{"compound": "stannite CuZn2InS4", "space_group": "I-42m", "system": "Mg on Cu's site, in the growth that favours it most", "method": "r2SCAN with HSE06 band edges", "formation energy E_f of the defect with charge +1 for a Fermi level at the top of the valence band [eV]": -0.80, "formation energy E_f of the defect with charge 0 for a Fermi level at the top of the valence band [eV]": 1.22}
{"compound": "enargite-type copper(I) tetrathiophosphate", "system": "Li substitutional on Cu (Li_Cu), 2a site at x = 0, y = 0.15, z = 0, growth conditions giving the lowest defect formation energy", "method": "r2SCAN with HSE06 band edges", "remark": "further charges may be stable", "formation energy E_f of the defect with charge 0 for a Fermi level at the top of the valence band [eV]": 0.03, "formation energy E_f of the defect with charge -2 for a Fermi level at the top of the valence band [eV]": 4.08}
{"compound": "tetragonal Al2TeSe2", "space_group": "I41md, tetragonal", "system": "Cr substitutional on Al (Cr_Al), in the growth environment that most promotes this defect", "method": "r2SCAN+rVV10 with HSE06 band edges", "formation energy E_f of the defect with charge +1 for a Fermi level at the top of the valence band [eV]": 1.09, "formation energy E_f of the defect with charge 0 for a Fermi level at the top of the valence band [eV]": 1.41, "formation energy E_f of the defect with charge -1 for a Fermi level at the top of the valence band [eV]": 2.78, "formation energy E_f of the defect with charge -2 for a Fermi level at the top of the valence band [eV]": 5.49, "formation energy E_f of the defect with charge -3 for a Fermi level at the top of the valence band [eV]": 8.93}
{"compound": "orthorhombic barium scandium telluride BaSc2Te4", "space_group": "Pnma, orthorhombic", "system": "native Sc interstitial (Sc_i), in the growth environment that most promotes this defect", "method": "r2SCAN+rVV10 with HSE06 band edges", "remark": "further charges may be stable", "formation energy E_f of the defect with charge +3 for a Fermi level at the top of the valence band [eV]": -0.20, "formation energy E_f of the defect with charge +2 for a Fermi level at the top of the valence band [eV]": 0.12, "formation energy E_f of the defect with charge +1 for a Fermi level at the top of the valence band [eV]": 0.97}